Simulation summary

With r2SCAN, we obtain for tetragonal Ga4SnGeS2 in #82 a hydrogenic donor binding energy of 3.1 meV, an effective Bohr radius of a hydrogenic donor of 134.5 Å and a total (electronic + ionic) dielectric constant ε_0 for screening of a point charge of 17.3.
Calculations on orthorhombic Ni2SiP in #62 with r2SCAN yield a heat of formation of -0.42 eV atom⁻¹.
With r2SCAN, we obtain for monoclinic Hf2Ti2C3 in #12 a V/N of 12.8 Å³/atom.
Calculations on CsNa2As in Pmmn with r2SCAN+rVV10 yield a calculated E_gap of 0.58 eV.
Calculations on triclinic Ba7Ca8Ni(O2)16 in #1 (no spin) with PBE0 yield a calculated E_gap of 4.48 eV.
Calculations on orthorhombic Ti2CoBeAl2 in #63 with r2SCAN yield a V/N of 13.5 Å³/atom.
Calculations on OsIr3 in P63/mmc with r2SCAN yield a heat of formation of 0.07 eV atom⁻¹.
Calculations on monoclinic Ga2Cr5S8 in #12 with r2SCAN yield a Wulff area ratio A_{hkl}/A_total for the dominant form of 57 % and a flatness of the minimum-surface-energy crystal shape of 2.26.
Calculations on monoclinic CaBiGe(OH)Se3 in #12 with r2SCAN+rVV10 yield a calculated ΔE (lowest direct gap − fundamental gap, free-standing 1L) of 0.08 eV, a single-layer E_vac − E_VBM (E_vac − E_F for a metal) of 1.52 eV, a vacuum level difference across the freestanding monolayer of 0.00 eV, a calculated E_g(monolayer) − E_g(bulk) of -0.18 eV and an isolated-layer net areal moment density m/A of 0 μB per nm².
With r2SCAN+rVV10, we obtain for triclinic SnNb2SeS4 in #2 a shear modulus μ of 17 GPa and a tensile modulus of 46 GPa.
Calculations on AlNbI8 in Cmcm with r2SCAN+rVV10 yield a net spin moment of 0.00 Bohr magnetons per atom.
Calculations on monoclinic Sr7Sc16TeSe32 in #12 with HSEsol yield a calculated E_gap of 1.24 eV.
With HSE06, we obtain for tetragonal Rb3CuO2 in #92 a calculated E_gap of 3.07 eV.
With r2SCAN+rVV10, we obtain for a neutral Te vacancy in Ca7Mg2Sb2Te6 in P-3m1 (Te-rich) a defect formation enthalpy ΔH_f of 4.64 eV.
Calculations on NiPS3 in C2/m with r2SCAN+rVV10 yield a layer exfoliation energy of 18.3 meV/Å².
Calculations on H at an interstitial site (H_i) in tetragonal CuZnBeAlTe4 in #82 with the study of a defect (r2SCAN+rVV10, against HSE06's band edges) yield an E_form (mid-gap Fermi level, growth conditions favoring the defect) of 1.38 eV.